First-principles data

HSE06+D3(BJ)//r2SCAN+rVV10 run on single Nb adatom on α-cristobalite SiO2(101) with 2.4 OSiMe3 and 2.4 OH per nm², unreacted with the surface (remark: the same calculation in r2SCAN+rVV10 missed its lab check; an atom lies within the surface; rests on an intact structure that is metastable against reacting with the surface) finished: binding energy relative to the free atom (positive = bound) = 1.07 eV